Compound; Space group; System; Functional; Mean distance from Ge to its 7 nearest neighbours [Å]
HfGeZr2O8; P1; 2 + 2 superlattice; DFT (PBE); 2.153